{"compound": "BaGe₃Zn", "space_group": "#107", "method": "HSE06", "density of states within about 0.2 eV of the Fermi energy [states/eV per atom]": 0.259}
{"compound": "B27 titanium monosilicide", "system": "+1.6% biaxial strain parallel to (100)", "observed": "unstrained TiSi (Pnma): band gap = 0 eV (metallic, no gap)", "method": "r²SCAN", "calculated energy band gap [eV]": 0.00}
{"compound": "BaLa₂O₃", "space_group": "#164", "method": "AM05", "remark": "without LO-TO splitting", "ω_max(Γ) [cm⁻¹]": 333}
{"compound": "FeV₄W", "space_group": "#65", "method": "PBEsol", "remark": "without LO-TO splitting", "ω_max(Γ) [cm⁻¹]": 336}